{"compound": "Cu2Al4AsPSe4", "space_group": "C222", "method": "PBEsol", "remark": "doubtful: it relaxed to a cell whose proportions differ from the given one's by over 8%", "formation energy [eV/atom]": -0.56}
{"compound": "NbRhNi", "space_group": "Amm2, orthorhombic", "method": "PBEsol", "formation energy [eV/atom]": -0.36}
{"compound": "Zr₅Ru₄Cu", "space_group": "P4/mmm, tetragonal", "method": "r²SCAN+SOC", "remark": "doubtful: it includes the strain energy of another functional's geometry", "formation energy [eV/atom]": -0.60}
{"compound": "TiNi12Sb3", "space_group": "P4/mmm", "method": "OFR2", "remark": "doubtful: it includes the strain energy of another functional's geometry", "formation energy [eV/atom]": -0.21}
{"compound": "NbSn₃S₈", "space_group": "C2/m, monoclinic", "system": "freestanding sheet, layer number N = 1", "method": "BEEF-vdW", "remark": "doubtful: it includes the strain energy of another functional's geometry", "formation energy [eV/atom]": -0.50}
{"compound": "Cu₂TaNb₃Sb₆", "space_group": "Fmm2, orthorhombic", "method": "PBEsol", "formation energy [eV/atom]": -0.21}
{"compound": "YTeBr", "space_group": "Pmmn", "system": "sheet, 1 layer", "method": "r²SCAN+D3(BJ)", "formation energy [eV/atom]": -1.93}
{"compound": "Rh₂InP", "space_group": "Pmmn, orthorhombic", "method": "PBEsol", "formation energy [eV/atom]": -0.68}
{"compound": "La₃AgO₆", "space_group": "P2/m, monoclinic", "method": "MACE-MPA-0 (machine-learned potential)", "formation energy [eV/atom]": -2.80}
{"compound": "Ti₂RhSi₂", "space_group": "C2/m, monoclinic", "method": "HSE06", "remark": "doubtful: it includes the strain energy of another functional's geometry", "formation energy [eV/atom]": -0.96}
{"compound": "Mg₂Hg₈SeS₇Te₂", "space_group": "C2, monoclinic", "method": "PBEsol", "formation energy [eV/atom]": -0.40}
{"compound": "ZrPtZn₂", "space_group": "F-43m, cubic", "method": "SevenNet-l3i5 (machine-learned potential)", "formation energy [eV/atom]": -0.56}
{"compound": "Y₂SSe₂", "space_group": "Immm, orthorhombic", "method": "r2SCAN", "formation energy [eV/atom]": -2.26}
{"compound": "MnFe₃Co", "space_group": "Imm2, orthorhombic", "method": "HSE06", "remark": "doubtful: it includes the strain energy of another functional's geometry", "formation energy [eV/atom]": 0.47}
{"compound": "ordered CdS₀.₄Se₀.₆", "space_group": "I-4m2, tetragonal", "method": "HSE06", "formation energy [eV/atom]": -0.77}
{"compound": "ScZr₂Bi", "space_group": "Cmcm, orthorhombic", "method": "r²SCAN+SOC", "remark": "doubtful: it includes the strain energy of another functional's geometry", "formation energy [eV/atom]": -0.45}
{"compound": "Y₂Pt", "space_group": "Pnma, orthorhombic", "method": "PET-OMat-S (machine-learned potential)", "formation energy [eV/atom]": -0.94}
{"compound": "Ta₂PtAl₃", "space_group": "P6₃/mmc, hexagonal", "method": "PET-OMat-S (machine-learned potential)", "formation energy [eV/atom]": -0.59}
{"compound": "TaW₂Mo", "space_group": "Immm, orthorhombic", "method": "PET-OMat-S (machine-learned potential)", "formation energy [eV/atom]": -0.11}
{"compound": "YPt2B2C", "space_group": "I4/mmm", "method": "PBEsol", "formation energy [eV/atom]": -0.65}
{"compound": "Ti₃Pt₂Ni", "space_group": "P2₁/m, monoclinic", "method": "BEEF-vdW", "remark": "doubtful: it includes the strain energy of another functional's geometry", "formation energy [eV/atom]": -0.68}
{"compound": "ScMo₂Al₄", "space_group": "I4/mmm, tetragonal", "method": "MACE-MPA-0 (machine-learned potential)", "formation energy [eV/atom]": -0.36}
{"compound": "Pt₇Zn₂", "space_group": "P-31m, trigonal", "method": "SOGGA11", "formation energy [eV/atom]": -0.28}
{"compound": "Pd₄P", "space_group": "I4₁/a, tetragonal", "method": "HSE06", "remark": "doubtful: it includes the strain energy of another functional's geometry", "formation energy [eV/atom]": -0.56}
{"compound": "Cu2HgSnSe2Te2", "space_group": "C2", "method": "HSE06", "formation energy [eV/atom]": -0.33}
{"compound": "La₂Fe₂CoPtB₄", "space_group": "C222, orthorhombic", "method": "PBEsol", "remark": "doubtful: it relaxed to a cell whose proportions differ from the given one's by over 8%", "formation energy [eV/atom]": -0.50}
{"compound": "BaSeS", "space_group": "Cmcm", "system": "sheet, 1 layer", "method": "r²SCAN+D3(BJ)", "formation energy [eV/atom]": -1.59}
{"compound": "InAl3P2Sb2", "space_group": "P3m1", "method": "LDA", "remark": "doubtful: it includes the strain energy of another functional's geometry", "formation energy [eV/atom]": -0.25}
{"compound": "Ta₂AlC", "space_group": "R3m, rhombohedral", "method": "SevenNet-l3i5 (machine-learned potential)", "formation energy [eV/atom]": -0.52}
{"compound": "La₂PdCuGe₂", "space_group": "P-6m2, hexagonal", "method": "PET-OMat-S (machine-learned potential)", "formation energy [eV/atom]": -0.80}
{"compound": "Sc4ZrRh5", "space_group": "P4/mmm", "method": "r2SCAN", "formation energy [eV/atom]": -1.03}
{"compound": "ordered RbCl₀.₈I₀.₂", "space_group": "C2/m, monoclinic", "method": "PET-OMat-S (machine-learned potential)", "formation energy [eV/atom]": -1.98}